DFT results

r²SCAN with HSE06 band edges predicts that the Nb(Hf) defect in pyrochlore La2Hf2O7 has a zero-phonon line for hole capture in charge state 0 of 4.33 eV, a reorganization energy for hole capture by the q = 0 defect of 1.11 eV, a mean phonon energy ħω for hole capture at q = 0 of 68 meV, a lower bound on the electron–phonon coupling strength (Huang–Rhys S) for hole capture at defect charge 0 of 16.3, a crossing-point barrier for nonradiative multiphonon hole capture by the center in charge state 0 of 2.34 eV and an E_em (radiative h⁺ capture, initial charge 0) of 3.22 eV.
r²SCAN with HSE06 band edges gives the Y(Si) defect in β-Si3N4 (space group P6_3/m) a zero-phonon line energy E_ZPL for capture of an electron by the defect with charge 0 of 4.79 eV, a Franck-Condon shift d_FC for capture of an electron by a center of charge 0 of 1.78 eV, a photoluminescence peak energy for radiative recombination of a conduction-band electron with the defect in charge state 0 of 3.01 eV and a FWHM at 300 K of the luminescence from electron capture by a centre of charge 0 of 0.87 eV.
r²SCAN with HSE06 band edges predicts that the La(Ba) defect in norsethite BaMg(CO3)2 (space group R-3c) (remark: further charges may be stable) has a zero-phonon line for hole capture in charge state -1 of 4.68 eV, a reorganization energy for hole capture by the q = -1 defect of 3.01 eV, a mean phonon energy ħω for hole capture at q = -1 of 69 meV, a crossing-point barrier for nonradiative multiphonon hole capture by the center in charge state -1 of 0.23 eV, an E_em (radiative h⁺ capture, initial charge -1) of 1.67 eV and an emission FWHM at 300 K for hole capture in charge state -1 of 1.15 eV.
r²SCAN with HSE06 band edges gives a vanadium antisite on the Al site in AlVO4 (space group C2/m) a zero-phonon line for hole capture in charge state +1 of 2.37 eV, a reorganization energy for hole capture by the q = +1 defect of 0.53 eV, a mean phonon energy ħω for hole capture at q = +1 of 89 meV, an E_em (radiative h⁺ capture, initial charge +1) of 1.85 eV and an emission FWHM at 300 K for hole capture in charge state +1 of 0.53 eV.
r²SCAN with HSE06 band edges gives the W(Ga) defect in beta-Ga2O3 (space group C2/m) (site 4i at 0.34 0 0.19) a zero-phonon line energy E_ZPL for capture of an electron by the defect with charge +3 of 2.20 eV, a Franck-Condon shift d_FC for capture of an electron by a center of charge +3 of 0.96 eV, a ⟨ħω⟩ (e⁻ capture, initial q = +3) of 79 meV, a lower limit of the Huang-Rhys parameter for electron capture at q = +3 of 12.2, a classical activation energy for non-radiative electron capture by a centre of charge +3 of 0.40 eV and a photoluminescence peak energy for radiative recombination of a conduction-band electron with the defect in charge state +3 of 1.24 eV.
r²SCAN with HSE06 band edges gives the H(i) defect in matlockite-type SrClF (space group P4/nmm) (remark: further charges may be stable) a zero-phonon line for hole capture in charge state -1 of 4.50 eV, a reorganization energy for hole capture by the q = -1 defect of 1.48 eV, a mean phonon energy ħω for hole capture at q = -1 of 40 meV, a lower bound on the electron–phonon coupling strength (Huang–Rhys S) for hole capture at defect charge -1 of 37.3, a crossing-point barrier for nonradiative multiphonon hole capture by the center in charge state -1 of 1.54 eV and an E_em (radiative h⁺ capture, initial charge -1) of 3.02 eV.
hybrid DFT (HSE06) predicts that the F(S) defect in rhombohedral MoS2 (site 3a at 0 0 0.42) has a zero-phonon line energy E_ZPL for capture of an electron by the defect with charge +1 of 0.77 eV, a Franck-Condon shift d_FC for capture of an electron by a center of charge +1 of 0.29 eV, a ⟨ħω⟩ (e⁻ capture, initial q = +1) of 18 meV, a lower limit of the Huang-Rhys parameter for electron capture at q = +1 of 16.7, a classical activation energy for non-radiative electron capture by a centre of charge +1 of 0.19 eV and a photoluminescence peak energy for radiative recombination of a conduction-band electron with the defect in charge state +1 of 0.48 eV.
DD-RSH-CAM predicts that Sb on Al's site in Al2SbAs (space group P-4m2) has a zero-phonon line energy E_ZPL for capture of an electron by the defect with charge +2 of 0.82 eV and a photoluminescence peak energy for radiative recombination of a conduction-band electron with the defect in charge state +2 of 0.60 eV.
DD-RSH-CAM gives the N(S) defect in černýite (Cu2CdSnS4) a zero-phonon line for hole capture in charge state -1 of 1.30 eV, a reorganization energy for hole capture by the q = -1 defect of 0.28 eV, a mean phonon energy ħω for hole capture at q = -1 of 44 meV, an E_em (radiative h⁺ capture, initial charge -1) of 1.02 eV and an emission FWHM at 300 K for hole capture in charge state -1 of 0.31 eV.
r²SCAN+rVV10 with HSE06 band edges gives Ce on In's site in InAl3Sb4 (space group P-43m) a zero-phonon line for hole capture in charge state -1 of 1.31 eV, a reorganization energy for hole capture by the q = -1 defect of 0.12 eV, a mean phonon energy ħω for hole capture at q = -1 of 25 meV, an E_em (radiative h⁺ capture, initial charge -1) of 1.20 eV and an emission FWHM at 300 K for hole capture in charge state -1 of 0.19 eV.
hybrid DFT (HSE06) gives Cu on Si's site in stannite Cu2HgSiTe4 (space group I-42m) (remark: further charges may be stable) a zero-phonon line for hole capture in charge state -2 of 0.48 eV, a reorganization energy for hole capture by the q = -2 defect of 0.05 eV, an E_em (radiative h⁺ capture, initial charge -2) of 0.43 eV and an emission FWHM at 300 K for hole capture in charge state -2 of 0.12 eV.
r²SCAN with HSE06 band edges predicts that the S(Zn) defect in Zn4P6N12S (space group I-43m) has a zero-phonon line energy E_ZPL for capture of an electron by the defect with charge -1 of 2.93 eV, a Franck-Condon shift d_FC for capture of an electron by a center of charge -1 of 0.68 eV, a ⟨ħω⟩ (e⁻ capture, initial q = -1) of 55 meV, a lower limit of the Huang-Rhys parameter for electron capture at q = -1 of 12.4, a classical activation energy for non-radiative electron capture by a centre of charge -1 of 1.85 eV and a photoluminescence peak energy for radiative recombination of a conduction-band electron with the defect in charge state -1 of 2.25 eV.